First-principles data

AlSb (F-43m) with S on 6.25% of the Sb sites (1.1×10²¹ cm⁻³), periodic array of neutral dopants, at the undoped r2SCAN+rVV10 lattice, no spin-orbit coupling by HSE06 on r²SCAN geometries (remark: not checked against measurements; its carriers are neither clearly free nor bound) -> computed average in-gap impurity band energy relative to the VBM 1.74 eV, computed bottom of the impurity band in the band gap, measured from the valence band maximum 1.37 eV, computed highest energy of the in-gap dopant band relative to the VB edge 1.97 eV, filling fraction of the dopant-induced band in the gap 53 %, projection of the in-gap impurity band onto the S atom 7 %, contribution of the atoms neighboring S to the in-gap impurity band 21 %
F-43m SiGe host with selenium incorporated at 1.56% of the silicon lattice positions (3.7×10²⁰ cm⁻³), non-SOC calculation, atomically ordered alloy, regular array of charge-neutral dopants, local symmetry -43m, undoped lattice constants from r2SCAN by HSE06 on r²SCAN geometries (remark: not checked against measurements; its carriers are neither clearly free nor bound) -> computed average in-gap impurity band energy relative to the VBM 0.81 eV, computed bottom of the impurity band in the band gap, measured from the valence band maximum 0.45 eV, computed highest energy of the in-gap dopant band relative to the VB edge 0.94 eV, filling fraction of the dopant-induced band in the gap 98 %, projection of the in-gap impurity band onto the Se atom 11 %, contribution of the atoms neighboring Se to the in-gap impurity band 40 %
F-43m SiGe host with sulfur incorporated at 1.56% of the germanium lattice positions (3.7×10²⁰ cm⁻³), non-SOC calculation, atomically ordered alloy, regular array of charge-neutral dopants, local symmetry -43m, undoped lattice constants from r2SCAN by r2SCAN (remark: not checked against measurements; another form is close in energy, and other methods may prefer it; its carriers are neither clearly free nor bound) -> computed average in-gap impurity band energy relative to the VBM 0.66 eV, computed bottom of the impurity band in the band gap, measured from the valence band maximum 0.29 eV, computed highest energy of the in-gap dopant band relative to the VB edge 0.78 eV, filling fraction of the dopant-induced band in the gap 95 %, projection of the in-gap impurity band onto the S atom 14 %, contribution of the atoms neighboring S to the in-gap impurity band 33 %
AlP (space group F-43m) doped with Si to 1.5×10²¹ cm⁻³ (6.25% substitution of P), periodic neutral impurities, r2SCAN lattice of the undoped host, spin-orbit coupling neglected by HSE06 on r²SCAN geometries (remark: not checked against measurements; its carriers are neither clearly free nor bound; the valence band edge is ill-defined) -> computed average in-gap impurity band energy relative to the VBM 0.09 eV, computed bottom of the impurity band in the band gap, measured from the valence band maximum -0.16 eV, computed highest energy of the in-gap dopant band relative to the VB edge 0.43 eV, filling fraction of the dopant-induced band in the gap 83 %, projection of the in-gap impurity band onto the Si atom 23 %, contribution of the atoms neighboring Si to the in-gap impurity band 18 %
In2O3 (Ia-3) with B on 3.12% of the In sites (9.5×10²⁰ cm⁻³), periodic array of neutral dopants, site beside 6 O, at the undoped r2SCAN lattice, site symmetry 1, no spin-orbit coupling by LAK on r²SCAN geometries (remark: not checked against measurements; another form is close in energy, and other methods may prefer it) -> computed average in-gap impurity band energy relative to the VBM 0.23 eV, computed bottom of the impurity band in the band gap, measured from the valence band maximum 0.05 eV, computed highest energy of the in-gap dopant band relative to the VB edge 0.39 eV, filling fraction of the dopant-induced band in the gap 100 %, projection of the in-gap impurity band onto the B atom 0.0 %, contribution of the atoms neighboring B to the in-gap impurity band 51 %
In2O3 (Ia-3) with B on 6.25% of the In sites (1.9×10²¹ cm⁻³), periodic array of neutral dopants, site beside 6 O, at the undoped r2SCAN lattice, site symmetry 1, no spin-orbit coupling by LAK on r²SCAN geometries (remark: not checked against measurements; another form is close in energy, and other methods may prefer it) -> computed average in-gap impurity band energy relative to the VBM 0.20 eV, computed bottom of the impurity band in the band gap, measured from the valence band maximum 0.02 eV, computed highest energy of the in-gap dopant band relative to the VB edge 0.35 eV, filling fraction of the dopant-induced band in the gap 100 %, projection of the in-gap impurity band onto the B atom 0.0 %, contribution of the atoms neighboring B to the in-gap impurity band 61 %
BP (space group F-43m) doped with Mg to 2.7×10²¹ cm⁻³ (6.25% substitution of B), periodic neutral impurities, r2SCAN lattice of the undoped host, spin-orbit coupling neglected by LAK on r²SCAN geometries (remark: not checked against measurements; its carriers are neither clearly free nor bound; the valence band edge is ill-defined) -> computed average in-gap impurity band energy relative to the VBM 0.08 eV, computed bottom of the impurity band in the band gap, measured from the valence band maximum -0.41 eV, computed highest energy of the in-gap dopant band relative to the VB edge 0.57 eV, filling fraction of the dopant-induced band in the gap 59 %, projection of the in-gap impurity band onto the Mg atom 4 %, contribution of the atoms neighboring Mg to the in-gap impurity band 37 %
2H-MoSe2 (P63/mmc) with Si on 2.08% of the Se sites (6.7×10²⁰ cm⁻³), bulk layered crystal, periodic array of neutral dopants, at the undoped r2SCAN+rVV10 lattice, no spin-orbit coupling by r²SCAN on r²SCAN+rVV10 geometries (remark: not checked against measurements) -> computed average in-gap impurity band energy relative to the VBM 0.75 eV, computed bottom of the impurity band in the band gap, measured from the valence band maximum 0.69 eV, computed highest energy of the in-gap dopant band relative to the VB edge 0.88 eV, filling fraction of the dopant-induced band in the gap 0.0 %, projection of the in-gap impurity band onto the Si atom 22 %, contribution of the atoms neighboring Si to the in-gap impurity band 26 %